Compound, Symmetry, Functional, Result
Na3ScCl6, P2_1/c, HSE, computed Eg (direct) 5.64 eV
CsAsO3, Pbcm, HSE, computed Eg (direct) 5.46 eV; theoretical density 3.59 g/cm3; energy relative to competing phases 11 meV atom⁻¹